Calculated properties

We ran PBEsol on alpha-bismuth niobate ([100]–[010] shear strain: +4.5%) and found that its direction-averaged hole mass mh (harmonic mean) is 2.525 mₑ, its strain energy per atom is 2.357 meV per atom and its shear stress τ is 1.254 GPa.

We ran rSCAN on TiGeSi2O8 (Immm) (+2% biaxial strain in the (100) plane) and found that its direction-averaged hole mass mh (harmonic mean) is 1.642 mₑ, its strain energy per atom is 9.495 meV per atom and its direction-averaged in-plane stress σip (positive for tension) is 8.661 GPa.

When cubic cesium antimonide (No. 225) (uniaxially strained by -3% along [110]) is calculated with r2SCAN (remark: doubtful), the direction-averaged hole mass mh (harmonic mean) is 0.721 mₑ.

We ran rev-vdW-DF2 on GaAlBN3 (No. 8) (under 4 GPa pressure) (remark: doubtful) and found that its direction-averaged hole mass mh (harmonic mean) is 0.872 mₑ.